{"formula": "a shorted capacitor of tetragonal (P42/nmc) ZrO2 (100) between Rh(110) electrodes", "case": "8 cation planes thick, clamped to the polar phase's lattice, pseudocubic indices, fourfold axis in the plane along the polar phase's long axis, fcc Rh strained to fit the film, abrupt single-domain model, at the wider of its two interfaces", "xc": "r2SCAN+rVV10", "remark": "not checked against measurements; the film reconstructed here", "interfacial separation (outermost film cations to first electrode plane) [Å]": 2.73, "Δz_buckling (first electrode layer) [Å]": 0.33, "areal charge density σ of the nearer electrode half from Bader analysis [e/nm²]": 0.14, "avg. Bader charge, outermost film O [e]": -1.20, "furthest extent of the film's oxygen beyond its last cation layer towards the electrode [Å]": 1.01}
{"formula": "ferroelectric Pca2_1 Hf0.5Zr0.5O2(001) film sandwiched between Ti-terminated TiN(111) electrodes under short-circuit conditions", "case": "8 cation planes thick, ordered alloy, rock-salt TiN strained to fit the film, abrupt single-domain model, polarization counted from cubic fluorite, with 1/2 H added for each outermost cation at its top interface, polarized toward the top interface, at the interface that the polarization points toward", "xc": "r2SCAN+rVV10", "remark": "not checked against measurements", "interfacial separation (outermost film cations to first electrode plane) [Å]": 2.58, "Δz_buckling (first electrode layer) [Å]": 0.26, "areal charge density σ of the nearer electrode half from Bader analysis [e/nm²]": 4.72, "avg. Bader charge, outermost film H [e]": -0.73, "avg. Bader charge, outermost film O [e]": -1.36, "furthest extent of the film's hydrogen beyond its last cation layer towards the electrode [Å]": 1.62}
{"formula": "ferroelectric Pca2_1 HfO2(001) film sandwiched between Ti-terminated TiN(111) electrodes under short-circuit conditions", "case": "8 cation planes thick, rock-salt TiN strained to fit the film, abrupt single-domain model, polarization counted from cubic fluorite, with 1 O added for each outermost cation at its top interface, polarized toward the top interface, at the interface that the polarization points away from", "xc": "r2SCAN+rVV10", "remark": "not checked against measurements", "interfacial separation (outermost film cations to first electrode plane) [Å]": 2.77, "Δz_buckling (first electrode layer) [Å]": 0.17, "areal charge density σ of the nearer electrode half from Bader analysis [e/nm²]": 6.29, "avg. Bader charge, outermost film O [e]": -1.40, "furthest extent of the film's oxygen beyond its last cation layer towards the electrode [Å]": 1.67}